Calculated properties

- hydroxylated m-HfO2(-111) (2.3 terminal OH and 2.3 μ-OH per nm²), band of the antisymmetric Mo-O stretch of O bonded to Hf and Mo (2 modes per cell) at the reacting site before the step O-MoO2Cl* + H2O → O-MoO2(OH)* + HCl (earlier: MoO2Cl2 binds at O-H and loses Cl as HCl), computational cell 1.3 nm² in area: r²SCAN+rVV10 (remark: such values missed their lab check in r2SCAN+rVV10) lowest harmonic frequency in the band 812 1/cm, harmonic vibrational frequency of the band's highest mode 832 1/cm, harmonic frequency ω seen with the IR field perpendicular to the surface plane 829 1/cm
- hexagonal La2O3, vacancy–N complex (VLa–NO), charge -3, spin 1/2, on the O site with 6 La at a mean 2.73 Å, about C1 symmetry, nucleus: O with 3 La at 2.28 to 2.31 Å, 3.44 Å from the atom with the most spin, mean of 2 alike: HSE isotropic ¹⁷O HFCC -1.99 MHz, anisotropic ¹⁷O hyperfine coupling constant b (A∥ = a + 2b) -1.48 MHz, net spin within the atom's Voronoi cell 0.010 electrons, local p-channel spin population (PAW-sphere projection) 0.007 electrons
- TaO(C6H5O7)(OH)2²⁻ ion in water solution, distorted octahedral, singlet, ligand bound by 1 alcohol O and 2 carboxyl O, protonated at carboxyl O; ligand, in any protonation state: citrate: B3LYP-D4/C-PCM with no outer waters r(Ta–O), ligand alcohol 2.053 angstrom, d_min(Ta–O_carboxyl) 2.161 angstrom, longest Ta–O coordination bond length to a carboxyl donor atom 2.286 angstrom, tantalum–oxo bond distance 1.784 angstrom, d(Ta–OH) 1.976 angstrom
- amorphous In-Ga-Zn oxide (In:Ga:Zn = 1:4:1), Ga atom (bonded to 4 O; 3.58 Å from the defect) at an O vacancy holding one H (charge +1; as H on metal; the missing O was bonded to 3 Ga; nearest metals Ga at 1.7 Å, Ga at 1.9 Å, Ga at 2.4 Å, Ga at 3.6 Å and Ga at 3.8 Å): r²SCAN (remark: such values missed their lab check; a learned potential made the glass) ⁷¹Ga NMR quadrupolar coupling parameter C_Q -22.6 MHz, EFG asymmetry parameter η 0.46
- orthorhombic Hf0.5Zr0.5O2(100) slab supported on non-crystalline SiO2, Zr atom (bonded to 1 N at 1.95 Å and 6 O at 2.12 to 2.37 Å; bonded to the added N; 1.5 Å into the orthorhombic Hf0.5Zr0.5O2 from the interface) at an O vacancy with added N (charge -1; 0.8 Å into the orthorhombic Hf0.5Zr0.5O2 from the interface) in a stack: HSE06 ΔSCF (remark: atoms' shifts narrowly missed their lab check; one small model of the interface; the alloy is an ordered stand-in) Zr 3d core-level shift from the average line within undefected orthorhombic-phase Hf0.5Zr0.5O2 -1.43 eV
- gaseous Sc(allyl)3, name: tris(allyl)scandium: ωB97X-D3(BJ) E_ZPE 5.680 eV
- Al(CH3)3 adsorbate on the Al termination of Al3Ti(110) with an existing N(CH3)2 adlayer (3.6 N(CH3)2 nm⁻²), slab area 1.4 × 10⁻¹⁴ cm² per cell: rev-vdW-DF2 (remark: an adsorbed state may be short-lived; it may split as it lands) adsorbate net charge from Bader charge analysis -0.03 e, work-function difference between the surface with and without the adsorbate 0.04 eV, harmonic ν_max of the adsorbate 3010 1/cm
- amorphous Ga2O3, Ga atom (bonded to 4 O; 3.32 Å from the defect) at an O vacancy (charge +2; the missing O was bonded to 3 Ga; nearest metals Ga at 1.7 Å, Ga at 2.0 Å, Ga at 2.8 Å, Ga at 3.3 Å and Ga at 3.3 Å): r²SCAN (remark: not checked against measurements; a learned potential made the glass; includes a lasting rearrangement of the glass; without the cell's charged background, about 0.2 eV higher per unit of positive charge; with the core hole its sign may differ) initial-state Ga 1s core-level binding energy shift relative to the Ga average in the defect-free film -0.19 eV, ΔEB(Ga 1s, initial state) with respect to the same site in the defect-free cell 0.10 eV
- parallel bilayer of CdI2-type ZnBr2 on ZrSe2 in AbC CaB stacking, stacking order: bottom → top, anions: uppercase, in-plane lattices: strained to match: optB86b-vdW (remark: not checked against measurements; sensitive to the choice of valence shells) stacking energy relative to AbC AbC 70.50 meV per unit cell, interlayer spacing d (between the facing atomic planes) 3.716 angstrom
- thermal ALD of Pt on Pt(111) from Pt(CH2CHCH2)2, then N2H4, doses: 10 Pa for 2 s then 100 Pa for 10 s, with 5 s purges: a mean-field microkinetic model on rev-vdW-DF2 (worse than guessing on published processes) (remark: this model missed its lab check; the precursor already loosens a ligand as it lands; the model has no sink for the precursor's carbon, so any that stays limits growth; unlimited, CVD-like growth from an endless supply of gas, with solid C favoured) net growth per cycle (GPC) of Pt at 100 °C 63 atoms/nm², net growth per cycle (GPC) of Pt at 200 °C 17000 atoms/nm², net growth per cycle (GPC) of Pt at 400 °C 20 atoms/nm²
- [Ga(NO3)3(H2O)3] (solvent: water), octahedral, singlet, ligand bound by 3 O; ligand, in any protonation state: nitrate: B3LYP-D4/C-PCM with no outer waters min. Ga–O bond length (ligand O) 2.005 angstrom, longest bond length from Ga to the ligand's O 2.021 angstrom, min. Ga–water bond length 1.987 angstrom, maximum Ga–O(water) bond length 1.997 angstrom
- gaseous SiH3(OiPr), name: isopropoxysilane: binary-encounter-Bethe (BEB) theory on G0W0 levels//ωB97X-D3(BJ) (remark: not checked against measurements) total EI cross section (12 eV) 0.155 Å², total EI cross section (15 eV) 1.42 Å², total EI cross section (20 eV) 4.70 Å², total EI cross section (30 eV) 9.63 Å², total EI cross section (50 eV) 13.6 Å², total EI cross section (70 eV) 14.4 Å²
- pre-reactive complex for gas-phase ligand exchange between RhCl3 and BBr3 to form RhBrCl2 and BBr2Cl, spin multiplicity 1: ωB97X-D3(BJ) B–Cl distance (bond formed in the reaction) 3.63 angstrom, Mayer bond order for the boron–chlorine bond established in the course of the reaction 0.00
- a-Si2N2O slab carrying 1.7 NH2, 3.4 OH and 3.4 NH per nm² of surface, etch step (*NH)(*O)Si(OH)2 + H2O(g) + H2O(g) → (*O)Si(OH)3 + *NH2 + H2O(g) (H2O breaking the Si-N back bond, with a second H2O as the proton's relay; once the site has reacted with 1 H2O), Si center with bond distances of 1.62, 1.63 and 1.66 Å to O and 1.71 Å to N before reaction, 1.71 Å bond cleaved, 1.18 nm² simulation cell: r²SCAN+rVV10 (remark: one patch of a glass that a learned potential made; one site of one small amorphous model; the surface is metastable, as it has a lower form) ΔZPE‡ (relative to the adsorbed state) -0.11 eV, zero-point energy difference, transition state minus isolated reactants 0.10 eV, zero-point contribution to the pre-reaction co-adsorption energy of the two molecules 0.22 eV
- diamond cubic Si, F–Zn complex (F_{i}–Zn_{Si}), most stable geometry for each charge state: HSE algebraically smallest eigenvalue of Pij, the elastic dipole tensor, in the 0 charge state (positive if the crystal expands) 2.3 eV, intermediate principal elastic dipole component, charge 0 (sign convention: positive = expansive) 10.3 eV, largest eigenvalue of the defect force-dipole tensor at charge 0 (positive when the defect expands the lattice) 16.3 eV
- bare Ge(111), with adatoms and rest atoms (2×2), etch step SF4(g) → F (on 1 Ge) + SF3 (on 1 Ge) (SF4 breaking its S-F bond), 1.66 nm² cell: RPBE//r²SCAN+rVV10 (remark: not checked against measurements) activation barrier relative to the adsorbed reactants 0.17 eV, ΔETS vs. isolated reactants 0.21 eV, Ea,rev 1.69 eV, Ea,overall (largest value of later-state energy minus earlier-state energy) 0.21 eV